Simulation summary

Calculations on InCdAsS (R3m) with r2SCAN meta-GGA yield an atomic volume of 26.9 Å³ per atom. With r2SCAN meta-GGA, we obtain for ordered Nb₂W₂.₅Mo₀.₅ (P4/mmm) (-1.6% [100] uniaxial strain) an atomic volume of 16.5 Å³ per atom.